Calculated properties

HSE gives a neutral aluminum-site vacancy in cubic MgIrRhAl [F-43m] (32-atom cell, μ_i = μ_i(pure element)) (remark: doubtful: it includes the strain energy of another functional's geometry) a formation energy of 5.96 eV.

PET-OMat-S (machine-learned potential) predicts that a neutral Ge vacancy (site 1 of 2) in Y8Ge5Sn [I-4] (28-atom cell, from the pure elements) has a formation energy of 2.91 eV.

r²SCAN+D3(BJ) gives a neutral Al vacancy (site 3 of 3) in InAl5As6 [P1] (36-atom cell, from the pure elements) (remark: doubtful: it includes the strain energy of another functional's geometry) a formation energy of 4.72 eV.

HSE gives neutral antisite cobalt on the iron sublattice in rhombohedral Ta2Fe3Co [R-3m] (24-atom cell, μ_i = μ_i(pure element)) (remark: doubtful: it includes the strain energy of another functional's geometry) a formation energy of -0.20 eV.

GGA-PBEsol predicts that a neutral tin-site vacancy in cubic YAl4Sn [F-43m] (48-atom cell, μ_i = μ_i(pure element)) has a formation energy of 1.39 eV.

PET-OMAD-S (machine-learned potential) gives neutral antisite iodine on the lead sublattice (site 2 of 2) in orthorhombic InPb2I5 [Fmmm] (32-atom cell, μ_i = μ_i(pure element)) (remark: doubtful: the cell's symmetry or starting geometry may have kept it from a lower structure) a formation energy of 2.42 eV.

MACE-MPA-0 (machine-learned potential) gives a neutral nitrogen-site vacancy (site 1 of 5) in monoclinic In3Al3N5P [Cm] (36-atom cell, μ_i = μ_i(pure element)) a formation energy of 2.22 eV.

PET-MAD-S 1.6 (machine-learned potential) predicts that a neutral Pd vacancy in CaPd2Ag4 [I4/mmm] (28-atom cell, from the pure elements) has a formation energy of 1.54 eV.

r²SCAN gives a neutral native chlorine interstitial in monoclinic CsCaMnCl6 [C2] (27-atom cell, μ_i = μ_i(pure element)) a formation energy of -0.37 eV.

GGA-PBEsol predicts that a neutral Cl interstitial in Li6PO5Cl [F-43m] (52-atom cell, from the pure elements) has a formation energy of 5.96 eV.

GGA-PBEsol predicts that neutral antisite zinc on the copper sublattice in rhombohedral BaCuZnAl [R3m] (32-atom cell, μ_i = μ_i(pure element)) has a formation energy of 0.08 eV.

r²SCAN predicts that a neutral rhodium-site vacancy (site 1 of 3) in orthorhombic Ba2Rh5Ge4 [Fmmm] (33-atom cell, μ_i = μ_i(pure element)) has a formation energy of 1.77 eV.

GGA-PBEsol gives a neutral Al vacancy (site 2 of 2) in GaAl2N3 [P31m] (36-atom cell, from the pure elements) a formation energy of 9.51 eV.

r²SCAN+rVV10 gives neutral antisite antimony on the nickel sublattice (site 1 of 3) in tetragonal Ni6Sb [P4/mmm] (28-atom supercell, Sb-rich conditions) a formation energy of 0.32 eV.

GGA-PBEsol gives a neutral Cl interstitial in RbNiInCl6 [P312] (27-atom cell, from the pure elements) a formation energy of 0.60 eV.

optB88-vdW gives a neutral native gallium interstitial in tetragonal Ba2Ga3Al4Ge [P-4m2] (40-atom cell, μ_i = μ_i(pure element)) (remark: doubtful: it includes the strain energy of another functional's geometry) a formation energy of 2.61 eV.

r²SCAN predicts that neutral antisite copper on the aluminum sublattice in tetragonal Y3Cu2Al [P4/mmm] (24-atom cell, μ_i = μ_i(pure element)) has a formation energy of 0.69 eV.

GGA-PBEsol predicts that neutral antisite rhodium on the silicon sublattice in tetragonal Sr2RuRhSi2 [P-4m2] (24-atom cell, μ_i = μ_i(pure element)) has a formation energy of 2.50 eV.

GGA-PBEsol gives a neutral yttrium-site vacancy in tetragonal La2YPt2 [P4/mbm] (30-atom cell, μ_i = μ_i(pure element)) a formation energy of 1.30 eV.

rVV10 gives a neutral gallium-site vacancy in rhombohedral GaAlSe3 [R3c] (30-atom cell, μ_i = μ_i(pure element)) (remark: doubtful: it includes the strain energy of another functional's geometry) a formation energy of 2.63 eV.

rMS-RPBEl gives a neutral native platinum interstitial in monoclinic Ti3Pt4Si4 [C2/m] (33-atom cell, μ_i = μ_i(pure element)) (remark: doubtful: it includes the strain energy of another functional's geometry) a formation energy of 1.30 eV.

rev-vdW-DF2 gives a neutral La interstitial in La6GeBi2Te3 [C2/m] (36-atom cell, from the pure elements) (remark: doubtful: it includes the strain energy of another functional's geometry) a formation energy of 3.26 eV.

HSE gives a neutral gallium-site vacancy in rhombohedral In4Ga3Sb7 [R3] (28-atom cell, μ_i = μ_i(pure element)) (remark: doubtful: it includes the strain energy of another functional's geometry) a formation energy of 3.05 eV.

r²SCAN+SOC predicts that a neutral Hf vacancy (next to 4 Cu and 9 Hf) in Hf4RhCu [P4/mmm] (24-atom cell, from the pure elements) (remark: doubtful: it includes the strain energy of another functional's geometry) has a formation energy of 3.54 eV.

GGA-PBEsol gives a neutral Ag vacancy (site 3 of 3) in Ag5Cu2 [I4/mmm] (35-atom cell, Ag-rich) a formation energy of 0.97 eV.

MACE-MPA-0 (machine-learned potential) gives a neutral phosphorus-site vacancy (next to 2 Al and 2 In) in orthorhombic ordered In0.5Al0.5P [Aem2] (32-atom cell, μ_i = μ_i(pure element)) a formation energy of 2.57 eV.

r²SCAN predicts that the neutral hydrogen interstitial in rhombohedral cadmium monosulfide [R3m] (24-atom supercell, S-rich conditions) has a formation energy of 2.15 eV.

r²SCAN predicts that a neutral Pd vacancy in PdAu2Zn2 [R-3m] (35-atom cell, from the pure elements) has a formation energy of 1.12 eV.

LDA predicts that a neutral zinc-site vacancy in cubic Sc3ZnO [Pm-3m] (40-atom cell, μ_i = μ_i(pure element)) has a formation energy of 3.79 eV.

GGA-PBEsol gives a neutral zirconium-site vacancy (site 3 of 3) in monoclinic Zr8CO3 [C2/m] (36-atom cell, μ_i = μ_i(pure element)) a formation energy of 3.63 eV.

r²SCAN predicts that a neutral Ni vacancy in CoNi2Ga6 [P-3m1] (36-atom cell, from the pure elements) has a formation energy of 1.02 eV.

HSE predicts that a neutral barium-site vacancy in tetragonal BaFeRhP2 [I-4m2] (25-atom cell, μ_i = μ_i(pure element)) (remark: doubtful: it includes the strain energy of another functional's geometry) has a formation energy of 2.58 eV.